compound  space group  functional  remark  result
AcBiFe2O6  Cm  r2SCAN meta-GGA  -  net magnetic moment μ 0.0 Bohr magnetons per atom
Mo3N4S7Cl4  P1  r2SCAN+rVV10  -  formation energy per atom -0.6 eV per atom
Cs2PdAuO4  Amm2  r2SCAN meta-GGA  the magnetic order is undecided  net magnetic moment μ 0.1 Bohr magnetons per atom
antifluorite Na2Te  -  r2SCANh  -  calculated band gap 3.1 eV
BaHfF6  Cmme  r2SCAN+rVV10  -  crystallographic density Dx 6.15 g/cm^3; atomisation energy per atom 6.00 eV per atom
CuPt-ordered In0.5Al0.5P  R3m  r2SCAN meta-GGA  -  formation energy per atom -0.5 eV per atom
TbB3O6  Ibam  DFT (PBE)  -  formation energy per atom -2.7 eV per atom
Ca2YF7  I4/mmm  HSE06 hybrid DFT  -  calculated band gap 7.5 eV
NaTmTe2  R-3m  HSE06 hybrid DFT  4f levels left out  calculated smallest valence-to-conduction band separation at the same k-point 3.19 eV
TmPd4In3  R-3m  DFT (PBE)  -  crystallographic density Dx 10.48 g/cm^3; energy relative to competing phases 5 meV per atom; electronic density of states at the Fermi level N(EF) 0.36 per eV per atom
LiYZr2O6  Pmc2_1  r2SCAN meta-GGA  -  energy relative to competing phases 15 meV per atom
NaSrSb  P6_3/mmc  r2SCAN meta-GGA  -  net magnetic moment μ 0.0 Bohr magnetons per atom
KRh2S2  I4/mmm  r2SCAN meta-GGA  the magnetic order is undecided  maximum magnetic moment on an individual atom 0.54 μB; μ_0M_s 0.17 T; magnitude of the spin polarization at the Fermi level 41 %; ferromagnetic stabilization energy relative to the lowest competing magnetic order 1 meV per magnetic atom
Mg3Ta6O11  P-3m1  DFT (PBE)  -  formation energy per atom -2.4 eV per atom
Gd(OH)3  P63/m  DFT (PBE)  -  formation energy per atom -1.9 eV per atom
CsTiBr3  P6_3/mmc  DFT (PBE)  -  formation energy per atom -1.4 eV per atom